Simulation summary

We ran GGA-PBE on the (001) surface plane of manganese ditelluride (MnTe$_2$) in Pa$\bar{3}$ (6.3-Å-thick slab) and found that its calculated band-gap energy is 0.00 eV.
When NiCu in C2/m is calculated with PET-OMat-S (machine-learned potential), the volume is 11.2 Å^3/atom.
We ran MACE-MPA-0 (machine-learned potential) on cadmium manganese telluride (CdMnTe$_2$) in P3m1 (remark: not the ground state) and found that its Hill shear modulus is 12.82 GPa, its E$_{VRH}$ is 34.69 GPa, its C$_{11}$ is 59.25 GPa, its C$_{12}$ is 33.82 GPa, its C$_{13}$ is 26.88 GPa and its C$_{33}$ is 61.51 GPa.
We ran MACE-MPA-0 (machine-learned potential) on ZnCdTe2 in Pmc21 and found that its ΔE$_{mix}$ vs. P63mc CdTe and P63mc ZnTe is 7.355 meV per atom.
We ran rigid-ion Morse (force field) on the (101) surface plane of rutile germania in P4$_2$/mnm (4.8-Å-thick slab) and found that its surface energy is 2.00 J/m2.
When cesium rubidium palladium chloride (CsRbPdCl$_6$) in F$\bar{4}$3m is calculated with GGA-PBEsol, the effective mass of electrons is 0.77 mₑ.
We ran GGA-PBEsol on the (10$\bar{1}$0) surface plane of molybdenum phosphide (MoP) in P6$_3$/mmc (8.3-Å-thick slab) and found that its work function Φ is 4.82 eV.
When a neutral Ti vacancy in HfZrTiN3 in I4mm (30-atom cell) is calculated with GGA-PBEsol, the density of states within about 0.4 eV of the Fermi energy is 0.276 states/eV per atom.
When the (001) surface plane of B1 zinc(II) oxide (14.9-Å-thick slab) is calculated with GGA-PBE (remark: doubtful: it includes the strain energy of another functional's geometry), the surface energy is 0.48 J/m2.
When v$_{Ge}^{0}$ (site 2 of 3) in SnGe$_3$Si$_2$N$_8$ in Pm (28-atom host supercell, chemical potentials taken from the elemental phases) is calculated with optB88-vdW (remark: doubtful: it includes the strain energy of another functional's geometry), the defect formation energy is 8.74 eV.
We ran GGA-PBEsol on ScGaP2O8 in P-4 and found that its volumetric mass density is 2.450 g/cc, its mean nearest-neighbor separation is 1.599 angstrom, its length of lattice vector a is 5.171 angstrom, its unit-cell parameter c is 7.720 angstrom, its Sc–neighbour distance averaged over the 4 closest atoms is 1.954 angstrom and its Ga–neighbour distance averaged over the 4 closest atoms is 1.828 angstrom.
We ran GGA-PBE on intermetallic ScAlGa in Imma (remark: doubtful: it includes the strain energy of another functional's geometry) and found that its ΔE$_{mix}$ vs. Fd$\bar{3}$m ScAl$_2$ and Fd$\bar{3}$m ScGa$_2$ is -20.90 meV per atom.
When the (10$\bar{1}$0) surface plane of NbSiC$_2$ in P6$_3$mc (8.2-Å-thick slab) is calculated with GGA-PBEsol, the density of states within about 0.2 eV of the Fermi energy is 0.274 states/eV per atom.
We ran GGA-PBE on Y$_{La}$ in intermetallic LaIn$_3$ in Pm$\bar{3}$m (sublattice concentration 1/8) and found that its substitution energy E$_{sub}$ is 0.29 eV.
We ran PET-OMat-S (machine-learned potential) on Li$_{Ge}$ in GeSb$_2$S$_4$ in R3m (sublattice concentration 1/4) (remark: doubtful: it includes the strain energy of another functional's geometry) and found that its substitution energy E$_{sub}$ is -1.50 eV.
When a two-dimensional crystal of MoSeTe in Pmn2$_1$ (1 monolayer) is calculated with PBE+D3(BJ), the mean nearest-neighbor separation is 2.606 angstrom, the thickness d from the bottommost to the topmost atom is 3.936 angstrom, the length of lattice vector a is 3.321 angstrom and the b-axis lattice constant is 6.124 angstrom.